DFT results

Heusler TiCo2Al (Fm-3m), Ta substituting for Ti, 1 in 8 | PBEsol+DMFT | largest long-lived d-shell local moment in the paramagnetic state 0.386 Bohr magnetons | highest instantaneous on-site magnetic moment of the d electrons 1.582 Bohr magnetons
BaCo2N2, (101) thin film, about 8 Å thick (on the ordered crystal's own axes), with Cu for the outermost Co | PBEsol+DMFT | largest long-lived d-shell local moment in the paramagnetic state 1.168 Bohr magnetons | highest instantaneous on-site magnetic moment of the d electrons 1.879 Bohr magnetons
MnFeAl2, (110) thin film, about 8 Å thick, with Cr for the outermost Fe | PBEsol+DMFT | largest long-lived d-shell local moment in the paramagnetic state 2.752 Bohr magnetons | highest instantaneous on-site magnetic moment of the d electrons 3.081 Bohr magnetons
palladium diselenide (PdSe2) (Pa-3, #205), Be replacing Pd (BePd), 1 in 8 | PBEsol+DMFT | largest long-lived d-shell local moment in the paramagnetic state 0.115 Bohr magnetons | highest instantaneous on-site magnetic moment of the d electrons 0.896 Bohr magnetons
ErFe2Si2 (I4/mmm, #139) | PBEsol+DMFT | largest long-lived d-shell local moment in the paramagnetic state 0.408 Bohr magnetons | highest instantaneous on-site magnetic moment of the d electrons 1.719 Bohr magnetons | quasiparticle mass enhancement 1.453
α′-Ag3In (Pm-3m, #221), Ni replacing Ag (NiAg), 4.17% Ni | PBEsol+DMFT | largest long-lived d-shell local moment in the paramagnetic state 0.136 Bohr magnetons | highest instantaneous on-site magnetic moment of the d electrons 0.968 Bohr magnetons
Mn3Al4 (I4/mmm, #139) | PBEsol+DMFT | largest long-lived d-shell local moment in the paramagnetic state 0.914 Bohr magnetons | highest instantaneous on-site magnetic moment of the d electrons 2.074 Bohr magnetons
Mn3Al9Si (P6_3/mmc, #194), Ag replacing Mn (AgMn), 1 in 6 | PBEsol+DMFT | largest long-lived d-shell local moment in the paramagnetic state 0.878 Bohr magnetons | highest instantaneous on-site magnetic moment of the d electrons 2.081 Bohr magnetons
MgCr3VS8 (R3m, #160), Ti replacing Cr (Ti_Cr), 1 in 6 | PBEsol+DMFT | largest long-lived d-shell local moment in the paramagnetic state 3.055 Bohr magnetons | highest instantaneous on-site magnetic moment of the d electrons 3.289 Bohr magnetons
hexagonal InGaO3, Ru replacing Ga (RuGa), 1 in 6 | PBEsol+DMFT | largest long-lived d-shell local moment in the paramagnetic state 2.673 Bohr magnetons | highest instantaneous on-site magnetic moment of the d electrons 2.818 Bohr magnetons
MgTiNi4 (F-43m, #216) | PBEsol+DMFT | largest long-lived d-shell local moment in the paramagnetic state 0.088 Bohr magnetons | highest instantaneous on-site magnetic moment of the d electrons 1.678 Bohr magnetons
Ti6AlInO2 (Amm2) | PBEsol+DMFT | largest long-lived d-shell local moment in the paramagnetic state 0.251 Bohr magnetons | highest instantaneous on-site magnetic moment of the d electrons 1.654 Bohr magnetons | quasiparticle mass enhancement 1.278
VMn2Al5 (I4/mmm, #139) | PBEsol+DMFT | largest long-lived d-shell local moment in the paramagnetic state 2.364 Bohr magnetons | highest instantaneous on-site magnetic moment of the d electrons 2.831 Bohr magnetons
TaCo7 (Fm-3m), Hf substituting for Ta, 1 in 4 | PBEsol+DMFT | largest long-lived d-shell local moment in the paramagnetic state 0.768 Bohr magnetons | highest instantaneous on-site magnetic moment of the d electrons 1.650 Bohr magnetons
MnFe5PtPd (Amm2, #38) | PBEsol+DMFT | largest long-lived d-shell local moment in the paramagnetic state 3.699 Bohr magnetons | highest instantaneous on-site magnetic moment of the d electrons 3.832 Bohr magnetons
bismuth cuprate (Bi2CuO4) (I4/mmm, #139), In replacing Cu (InCu), 1 in 5 | PBEsol+DMFT | largest long-lived d-shell local moment in the paramagnetic state 0.087 Bohr magnetons | highest instantaneous on-site magnetic moment of the d electrons 0.637 Bohr magnetons